Computed values

monoclinic TiCo2PtSi4 (Pm, No. 6), -3% [100] uniaxial strain, lateral dimensions fixed
functional: DFT-PBE
average DOS within approximately ±0.2 eV of the Fermi level: 0.565 states/eV per atom
elastic strain energy: 11.14 meV atom⁻¹
uniaxial normal stress (compression negative): -8.818 GPa

Zn6SnPbO2 (Fm-3m)
functional: DFT-PBE
formation enthalpy: -0.09 eV atom⁻¹